Calculated properties

formula, space group, system, functional, remark, isotropic ¹⁷⁷Hf hyperfine coupling a [MHz], axial ¹⁷⁷Hf hyperfine coupling b (A∥ = a + 2b) [MHz]
HfO₂, "Pca2₁, orthorhombic", "pair made of fluorine at the oxygen position and nitrogen at the oxygen position, charge -1, spin 1/2, on the O site with 3 Hf at a mean 2.10 Å and the O site with 4 Hf at a mean 2.18 Å, about C1 symmetry, nucleus: Hf with 7 O at 2.06 to 2.25 Å, 3.15 Å from the atom with the most spin", r2SCAN on HSE06 geometries, "hardly checked against measurements for such a metal; this charge is never the stable one; the electron may be partly the host's own; the orbital term is left out, and may be large; the isotropic part lacks core polarization", -9.73, 7.45
ordered Hf₀.₅Zr₀.₅O₂, "Pc, monoclinic", "pair made of lanthanum at the zirconium position and tungsten at the hafnium position, polar orthorhombic phase, Hf and Zr in alternate (001) planes, charge -1, spin 1, about C1 symmetry, nucleus: Hf with 7 O at 2.02 to 2.26 Å, 3.47 Å from the atom with the most spin", DD-PBE0 on HSE06 geometries, hardly checked against measurements for such a metal; the isotropic part lacks core polarization, 5.63, 0.26
HfSiO₄, "I4₁/amd, tetragonal", "pair made of phosphorus at the silicon position and an oxygen vacancy defect, charge 0, spin 1/2, about Cs symmetry, nucleus: Hf with 7 O at 2.11 to 2.26 Å, with the most spin", DD-PBE0 on HSE06 geometries, "hardly checked against measurements for such a metal; this charge is never the stable one; the orbital term is left out, and may be large; the isotropic part lacks core polarization", 90.3, 11.0